Simulation summary

Formula & Case & Functional & Remark & Result \\
\hline
amorphous InGaZnO4 (cooled at 3 K/ps) & O atom (bonded to 2 In; to 3 In without the defect; 2.92 Å from the defect) at an O vacancy (charge 0; the missing O was bonded to 1 In, 1 Ga and 1 Zn; nearest metals Ga at 1.5 Å, Zn at 1.8 Å, In at 1.8 Å, In at 3.4 Å and Zn at 3.4 Å) & r²SCAN & such values missed their lab check; a learned potential made the glass & ¹⁷O quadrupole coupling constant (C_Q) 3.76 MHz; asymmetry parameter η of the electric field gradient tensor 0.34 \\
amorphous multicomponent oxide with In, Ga and Zn cations in a mole ratio of 1:1:2 & O atom (bonded to 1 Ga and 3 Zn; 2.77 Å from the defect) at interstitial H (charge +1; as a hydroxyl; nearest metals Ga at 2.4 Å, Zn at 2.5 Å, Zn at 2.6 Å, Zn at 2.8 Å and Ga at 2.9 Å) & LAK on r2SCAN geometries & such values missed their lab check; a learned potential made the glass & ¹⁷O quadrupole coupling constant (C_Q) -3.04 MHz \\
amorphous In-Ga-Zn oxide (In:Ga:Zn = 2:1:2) & O atom (bonded to 2 Ga and 1 Zn at 1.85 to 1.99 Å), defect-free, quenched sample 3 & LAK on r2SCAN geometries & such values missed their lab check; a learned potential made the glass & ¹⁷O quadrupole coupling constant (C_Q) 3.58 MHz \\
non-crystalline In-Ga oxide of metal composition In:Ga = 1:5 & O atom (bonded to 3 Ga at 1.82 to 1.92 Å), non-defective cell, melt-quench realization 1 & r²SCAN & such values missed their lab check; a learned potential made the glass & ¹⁷O quadrupole coupling constant (C_Q) 5.55 MHz; asymmetry parameter η of the electric field gradient tensor 0.22 \\
non-crystalline In-Zn oxide of metal composition In:Zn = 1:2 & O atom (bonded to 2 In and 2 Zn; 3.41 Å from the defect) at interstitial H (charge +1; as a hydroxyl; nearest metals Zn at 2.5 Å, In at 2.5 Å, In at 2.7 Å, In at 2.7 Å and In at 2.8 Å) & r²SCAN & such values missed their lab check; a learned potential made the glass & ¹⁷O quadrupole coupling constant (C_Q) -1.91 MHz; asymmetry parameter η of the electric field gradient tensor 0.34 \\
amorphous multicomponent oxide with In, Ga and Zn cations in a mole ratio of 3:1:1 & O atom (bonded to 3 In; to 3 In and 1 Ga without the defect; 3.03 Å from the defect) at an O vacancy (charge +2; the missing O was bonded to 3 In; nearest metals In at 2.6 Å, In at 2.6 Å, In at 2.7 Å, In at 3.1 Å and In at 3.5 Å) & LAK on r2SCAN geometries & such values missed their lab check; a learned potential made the glass & ¹⁷O quadrupole coupling constant (C_Q) 3.87 MHz \\
non-crystalline In-Ga oxide of metal composition In:Ga = 1:1 & O atom (bonded to 2 In and 1 Ga; 3.64 Å from the defect) at an O vacancy holding one H (charge -1; as H on metal; the missing O was bonded to 3 In and 1 Ga; nearest metals Ga at 1.7 Å, In at 1.8 Å, In at 2.5 Å, Ga at 3.6 Å and Ga at 3.7 Å) & HSE06 on r2SCAN geometries & such values missed their lab check; a learned potential made the glass; metals trap two of the electrons, and in HSE06 such forms are almost never as stable as charge +1 & ¹⁷O quadrupole coupling constant (C_Q) 5.40 MHz \\
amorphous multicomponent oxide with In, Ga and Zn cations in a mole ratio of 3:1:2 & O atom (bonded to 3 In and 1 Zn at 1.94 to 2.33 Å), non-defective cell, melt-quench realization 7 & HSE06 on r2SCAN geometries & such values missed their lab check; a learned potential made the glass & ¹⁷O quadrupole coupling constant (C_Q) -3.52 MHz \\